Calculated properties

Q: What does PET-OMat-S (machine-learned potential) give for Ba₃Pd₂Cu₂ [#12]?
A: The enthalpy of formation is -0.3 eV atom⁻¹.

Q: What does HISS+SOC give for a Cs₂SrSn₂S₄(100) slab [#12] (d_slab = 7.9 Å) (remark: doubtful: it includes the strain energy of another functional's geometry)?
A: The surface energy is 0.1 J/m².

Q: What does r²SCAN give for a Te dopant on a B site in V₃B₂ [#127] (1 out of 12)?
A: The cell length a is 5.818 Å, the c is 3.070 Å, the ⟨dNN⟩ at the dopant site is 2.178 Å and the relative change in volume per atom is 6.393 %.

Task: estimate the HSE result for SiO₂ [#14].
Answer: computed electronic band gap 7.5 eV
Experiment gives SiO2 (amorphous, fused silica) a band gap of 9.0 eV (298 K).

Task: estimate the r2SCAN+D3(BJ) result for a neutral V vacancy in CsVI3 [P63/mmc] (30-atom cell) (remark: not the ground state).
Answer: total magnetic moment per cell 13 μB and highest spin moment of any atom 2.648 μB

Task: estimate the r²SCAN result for an Al dopant on a Hg site in Ag₃Hg [#221] (1 out of 8).
Answer: DOS within ~0.4 eV of EF 0.262 states/eV per atom

Task: estimate the PET-OMat-S (machine-learned potential) result for BaMnAlIn2 [P4/mmm].
Answer: V/N 25 Å^3/atom

Q: What does GGA-PBEsol give for M-type GdTaO4 [C2/c]?
A: The enthalpy of formation is -3.3 eV atom⁻¹.

Q: What does r²SCAN give for ScTiPd₂ [#123]?
A: The DOS within ~0.2 eV of EF is 1.035 states/eV per atom and the mean Fermi velocity ⟨vF⟩ is 3.435 10⁵ m/s.

Task: estimate the SG4 result for CuAgIn₂Te₄ [#6].
Answer: DOS within ~0.4 eV of EF 0.179 states/eV per atom

Task: estimate the HSE result for Mn substituting for Cu in Rh2CuSi [Fm-3m] (1 in 8).
Answer: energy of substitution -0.9 eV

Task: estimate the LDA result for a Ga dopant on a Zn site (next to 4 Te) in HgZn₂STe₂ [#156] (1 out of 8).
Answer: computed HOMO-LUMO gap 0.000 eV